DFT results

Formula	Symmetry	Case	Theory	Remark	Result
AuCu3Sn2Bi2	P3m1, No. 156	neutral Bi self-interstitial, supercell of 32 atoms	rev-vdW-DF2	-	density of states within about 0.4 eV of the Fermi level 0.347 states/eV per atom
TiVSi4	C2/m, No. 12	neutral Si monovacancy (next to 4 Si, 1 Ti and 3 V), supercell of 36 atoms	r2SCAN	-	density of states within about 0.4 eV of the Fermi level 0.344 states/eV per atom
(100)-oriented SrCu2As2 surface	P4/nmm, No. 129	d_slab = 4.2 Å	HSE12s	doubtful	work function 4.0 eV
SrCa7N4H4	R3m, No. 160	-	HSE06	doubtful	hole mass (harmonic mean over directions) 2.856 m_e
Ca2NiTe4O10Cl2	P-1, No. 2	Bi-on-Te substitution (4-fold site), 1/8 substitution	r2SCAN+rVV10	-	net spin moment of the cell 3 μB; largest spin moment on one atom 1.621 μB
Cs2RbMnO4	Imm2, No. 44	-	PBEsol	without LO-TO splitting	highest zone-center phonon 804 cm-1
IrGa2	P-62m	Sn substituting for Ga (12-fold site), 1 in 18	vdW-DF-cx	doubtful: it includes the strain energy of another functional's geometry	substitution energy 0.9 eV
YCoSb2	P4/nmm	-	PBEsol	-	lowest optical phonon at the zone centre (negative if imaginary) 64.49 cm⁻¹
CuNi2AlTe4	I-4, No. 82	-	BEEF-vdW	-	volume 26 Å³/atom
ScZrTiAl	P4/nmm, No. 129	-	r2SCAN	-	lattice constant a 4.196 Å; lattice constant c 8.936 Å; density 4.455 g/cm³; mean distance to the nearest neighbour 2.951 Å; shortest distance between two atoms 2.935 Å
(11-20)-oriented BaTiH4 surface	R-3m, No. 166	d_slab = 6.9 Å	HSE06	-	density of states within about 0.2 eV of the Fermi level 0.200 states/eV per atom
Hf4NbN5	I4/m	(001) surface, 9.0 Å film	HSE06	doubtful: it includes the strain energy of another functional's geometry	surface energy 1.7 J/m2
K2Sc2TeSeS2	Cm, No. 8	-	TASK	doubtful	electron effective mass 0.89 m_e
NaBaCoH6	F-43m, No. 216	Ca-on-Ba substitution, 1/4 substitution	r2SCAN	-	lattice constant a 7.419 Å; mean distance from the doped site to its 12 nearest neighbours 2.499 Å; change in volume per atom -6.021 %
Pd5InGe	P4/mmm	Ag substituting for Pd (12-fold site), 1 in 20	r2SCAN+SOC	doubtful: it includes the strain energy of another functional's geometry	substitution energy 0.3 eV
(100)-oriented FrNa2SbS4 surface	I-42m, No. 121	d_slab = 3.7 Å	HISS	-	electron affinity 3.0 eV
Mn2Pd5Cu	I4/mmm, No. 139	Co-on-Cu substitution, 1/4 substitution	PBEsol	-	substitution energy 0.8 eV
(11-20)-oriented calcium zinc oxysulfide surface	P6_3mc, No. 186	d_slab = 7.5 Å	HSEsol	doubtful: it includes the strain energy of another functional's geometry	surface energy 0.8 J/m2
YSc4N5	C2/m, No. 12	-	MACE-MPA-0 (machine-learned potential)	-	volume 12 Å³/atom
Na3Li2RuO4	C2, No. 5	-	PBEsol	doubtful: the cell and its end members may not have kept one structure	energy of mixing from Li5RuO4 and Na5RuO4 in the C2/m structure 60.34 meV/atom
Al2TaNbO8	C2	neutral Ta-on-Al antisite (site 1 of 2), 24-atom cell, from the pure elements	LDA	doubtful: it includes the strain energy of another functional's geometry	formation energy 2.2 eV
NbMoSe4	-	neutral Mo vacancy in a sheet, 36-atom cell, from the pure elements	r2SCAN	-	formation energy 4.7 eV
(001)-oriented ScWN3 surface	P2_1/m, No. 11	d_slab = 15.0 Å	HLE16	-	electron affinity 5.2 eV
CuPdCo8Ni	Cm, No. 8	-	EAM (force field)	-	transverse speed of sound in a polycrystal 2.523 km/s; elastic Debye temperature 373.0 K